Computed values

## Zr4Al3 in P6/mmm, no. 191, off-center Cl on Zr's site, the 2d Zr site
PBEsol + defect scattering theory results
remark: not checked against measurements
direction-averaged residual resistivity per atomic percent in the dilute limit: 48.3 μΩ cm per at.%

## TiSi2 in Cmcm, no. 63, point defect Ge_{Si}, the 4c Si site whose nearest neighbor is Si at 2.38 Å
r2SCAN + defect scattering theory results
remark: not checked against measurements
direction-averaged residual resistivity per atomic percent in the dilute limit: 0.576 μΩ cm per at.%
residual resistivity increase per at.% of defects along [100], dilute limit: 0.329 μΩ cm per at.%
dilute-limit defect resistivity per at.% for current along b: 1.07 μΩ cm per at.%
c-axis residual resistivity per atomic percent in the dilute limit: 0.335 μΩ cm per at.%

## NiSi in Pnma, Ru on Ni's site
r2SCAN + defect scattering theory results
remark: not checked against measurements
direction-averaged residual resistivity per atomic percent in the dilute limit: 9.82 μΩ cm per at.%
residual resistivity increase per at.% of defects along [100], dilute limit: 8.71 μΩ cm per at.%
dilute-limit defect resistivity per at.% for current along b: 9.04 μΩ cm per at.%
c-axis residual resistivity per atomic percent in the dilute limit: 11.7 μΩ cm per at.%

## AuAl2 in Fm-3m, interstitial Au
r2SCAN + defect scattering theory results
remark: not checked against measurements; spin-orbit coupling would change it
residual resistivity per atomic percent in the dilute limit: 4.10 μΩ cm per at.%

## Au in Fm-3m, Ni on Au's site
PBEsol + defect scattering theory results
residual resistivity per atomic percent in the dilute limit: 0.296 μΩ cm per at.%

## Al5Mo in R-3c, Al on Mo's site
LAK + defect scattering theory results
remark: not checked against measurements
direction-averaged residual resistivity per atomic percent in the dilute limit: 68.4 μΩ cm per at.%

## TiSi in Pnma, no. 62, point defect H_{i}
PBEsol + defect scattering theory results
remark: not checked against measurements; only the initial slope, as a whole at.% may add far less; may not be converged with the cell's size
direction-averaged residual resistivity per atomic percent in the dilute limit: 4.77 μΩ cm per at.%

## Pt2Si in I4/mmm, no. 139, point defect V_{Si}
PBEsol + defect scattering theory results
remark: not checked against measurements; spin-orbit coupling would change it
direction-averaged residual resistivity per atomic percent in the dilute limit: 5.24 μΩ cm per at.%

## Nb in Im-3m, no. 229, point defect Rh_{Nb}
LAK + defect scattering theory results
residual resistivity per atomic percent in the dilute limit: 2.06 μΩ cm per at.%

## Mo5Si3 in I4/mcm, no. 140, off-center Cl on Mo's site, the 4b Mo site
LAK + defect scattering theory results
remark: not checked against measurements
direction-averaged residual resistivity per atomic percent in the dilute limit: 66.2 μΩ cm per at.%

## YSi in Cmcm, no. 63, point defect Si_{i}
r2SCAN + defect scattering theory results
remark: not checked against measurements
direction-averaged residual resistivity per atomic percent in the dilute limit: 50.9 μΩ cm per at.%
residual resistivity increase per at.% of defects along [100], dilute limit: 85.3 μΩ cm per at.%
dilute-limit defect resistivity per at.% for current along b: 55.6 μΩ cm per at.%
c-axis residual resistivity per atomic percent in the dilute limit: 11.6 μΩ cm per at.%

## LaSi2 in I41/amd, off-center Cl on La's site
RPBE + defect scattering theory results
remark: not checked against measurements; another form has nearly the same energy
direction-averaged residual resistivity per atomic percent in the dilute limit: 23.3 μΩ cm per at.%